Calculated properties

* Sc₂TlP [P6₃/mmc, no. 194]: r2SCAN+rVV10 crystal density 6.19 g/cm^3, signed distance to the hull of all other phases (positive above) 3 meV/atom, cohesive energy 4.62 eV atom⁻¹, electronic density of states at the Fermi level N(EF) 0.61 per eV per atom
* AcPt₂In [Pnma, no. 62]: r²SCAN B0 100 GPa
* sigma-Ta2Al [P42/mnm]: r²SCAN crystal density 12.69 g/cm^3, signed distance to the hull of all other phases (positive above) -40 meV/atom, cohesive energy 6.80 eV atom⁻¹, electronic density of states at the Fermi level N(EF) 0.52 per eV per atom [experiment: density 12.774 g/cm³ (X-ray)]
* Y₄As₃ [R-3m, no. 166]: r²SCAN E_f -1.5 eV atom⁻¹
* Dy₂Ta₃Ge₄(110) slab [P2₁/c, no. 14]: r²SCAN specific surface energy 1.9 J m-2
* Sc₆CdTe₂(10-10) slab [P-62m, no. 189]: r2SCAN+rVV10 specific surface energy 1.1 J m-2
* aluminium sulfide (Al₂S₃) [R-3c, no. 167]: r²SCAN E_f -1.2 eV atom⁻¹ [experiment: Al2S3 (P61): formation enthalpy -172.9 kcal/mol (298 K, combustion microbomb calorimetry)]
* Hf₄NiGa(310) slab [P4/mcc, no. 124], no spin: GGA-PBEsol E_vac − EF 3.9 eV
* CaAs(30-34) slab [P-62m, no. 189]: r2SCAN+rVV10 specific surface energy 1.0 J m-2
* AlTa₃N₄ [Pm-3m, no. 221]: r²SCAN cell volume per atom 10 A^3/atom
* thallium bismuth selenide (TlBiSe₂) [R-3m, no. 166]: r²SCAN E_f -0.5 eV atom⁻¹
* Ba₄ZrO₆ [R-3c, no. 167]: the study of doping limits (r2SCAN, against HSE06's band edges) n-type Fermi-level pinning position below the conduction band edge 0.66 eV, E_pin(p-type) − E_VBM 1.00 eV
* Mn31CrN32 [I4/mmm]: r²SCAN shear elastic modulus 128 GPa, elastic modulus (E) 318 GPa
* C₄N₆ [Cmce, no. 64]: r²SCAN shear elastic modulus 4 GPa, elastic modulus (E) 9 GPa
* PtCdSi [P4/nmm]: r²SCAN cell volume per atom 19 A^3/atom
* HgCdTe₂ [C2/m, no. 12]: r²SCAN crystal density 7.44 g/cm^3, signed distance to the hull of all other phases (positive above) 135 meV/atom, cohesive energy 1.77 eV atom⁻¹
* Sc₄GaS₂(131) slab [Cmcm, no. 63]: r2SCAN+rVV10 specific surface energy 1.3 J m-2
* MgZr3Zn4 [I4/mmm], (001) surface: r²SCAN r2SCAN E_ads(H₂O, molecular) -0.84 eV
* ErCuW₂O₈ [P2/c, no. 13]: r²SCAN elongation of the Wulff shape 1.366, Wulff shape flatness 1.2, dominant facet family's share of the equilibrium crystal shape (ECS) area 29 %, area-averaged γ of the equilibrium crystal shape (ECS) 0.62 J m-2, 5 nm particle formation energy -2.416 eV atom⁻¹, sphericity of the Wulff shape 0.88
* beta-iron(II) molybdate: r2SCAN+U OH adsorption free energy 0.97 eV, ΔG(OH* → O*) 2.27 eV
* Sr₂TaNb₄O₉ [P4/mmm, no. 123]: r²SCAN B0 199 GPa
* Zr₂Se₃S₃ [Pm, no. 6]: optB86b-vdW magnetization M 0.0 μB per atom
* rubidium hexabromouranate(V) (RbUBr₆) [R-3, no. 148]: r2SCAN+rVV10 maximum magnetic moment on an individual atom 1.20 μ_B, magnetic polarization J 0.00 T, energy advantage of parallel spin alignment over the best alternative arrangement -1 meV per magnetic atom
* CaZrN₂ [R-3m, no. 166], neutral V_N, N-rich: r²SCAN defect formation enthalpy ΔHf 3.1 eV